Ta4NbMo3 (Pmmm, orthorhombic)
functional: DFT (r2SCAN)
cell volume per atom: 17.0 Å³ per atom

Mg3Pt3Al (Cmmm, orthorhombic)
functional: DFT (r2SCAN)
cell volume per atom: 17.0 Å³ per atom

Li5Cr2N5 (P-1, triclinic)
functional: DFT (r2SCAN)
cell volume per atom: 9.8 Å³ per atom

Sc2Ni3Ru (P63/mmc, hexagonal)
functional: DFT (r2SCAN)
cell volume per atom: 14.1 Å³ per atom

CoNi9Ga2 (P4/mmm, tetragonal)
functional: DFT (r2SCAN)
cell volume per atom: 10.9 Å³ per atom

Rb5TlF6 (C2/m)
functional: DFT (r2SCAN)
cell volume per atom: 22.2 Å³ per atom

Sc6SnGe2Te3 (C2/m, monoclinic)
functional: DFT (r2SCAN)
cell volume per atom: 24.2 Å³ per atom

Y2Pd3Al (P63/mmc, hexagonal)
functional: DFT (r2SCAN)
cell volume per atom: 18.7 Å³ per atom